Simulation summary

Ba2LuBiO6 [Fm-3m] by r2SCAN+rVV10 => formation energy -2.75 eV per atom
RaZnSbP [P4/nmm] by r2SCAN+rVV10 => formation energy -0.75 eV per atom
Ce4N4Te3 [Amm2] by r2SCAN meta-GGA => formation energy -1.57 eV per atom
copper(I) chloride (CuCl) [I4/m] by r2SCAN+rVV10 => formation energy -0.51 eV per atom [experiment: CuCl (nantokite, F-43m): formation enthalpy = -137.2 kJ/mol (298 K)]
2H-barium nickelate [P63/mmc] by r2SCAN+rVV10 => formation energy -2.02 eV per atom
Li2RhF [R-3m] by DFT (PBEsol) => formation energy -1.48 eV per atom
CsRh2Cd4 [P4/mmm] by r2SCAN meta-GGA => formation energy -0.06 eV per atom
Cs2YbF4 [I4/mmm] by r2SCAN meta-GGA => formation energy -3.39 eV per atom
LiTcB4 [Immm] by r2SCAN meta-GGA => formation energy -0.28 eV per atom
Zr13Ni3Cu17Al [P1] by r2SCAN meta-GGA => formation energy -0.23 eV per atom
SrPbO2 [C2/c] by r2SCAN meta-GGA => formation energy -2.08 eV per atom
Ca4Bi2Te3I2 [P-3m1] by optB86b-vdW => formation energy -1.36 eV per atom
ZrTaCN [R3m] by r2SCAN meta-GGA => formation energy -1.09 eV per atom
LaYO2Te [P4/nmm] by r2SCAN+rVV10 => formation energy -3.31 eV per atom
Na2B3C3 [P-62m] by r2SCAN meta-GGA => formation energy -0.06 eV per atom
PdTlPb [F-43m] by DFT (PBEsol) => formation energy -0.14 eV per atom
Li4IrPt3 [P-6m2] by r2SCAN meta-GGA => formation energy -0.54 eV per atom
NbReO6 [P1] by r2SCAN+rVV10 => formation energy -2.20 eV per atom
Li2HPO4 [Pmn21] by DFT (PBEsol) => formation energy -2.15 eV per atom
Nb3SbS6 [Cm] by r2SCAN meta-GGA => formation energy -1.08 eV per atom
Tc3Ge7 [Cmcm], spin-unpolarized by r2SCAN meta-GGA => formation energy -0.14 eV per atom
Sr2AlSbO6 [C2/m] by r2SCAN meta-GGA => formation energy -2.79 eV per atom
MoMn2B [Cmcm] by r2SCAN meta-GGA => formation energy -0.21 eV per atom
ordered GeI0.5Cl3.5 [R3] by rev-vdW-DF2 => formation energy -0.93 eV per atom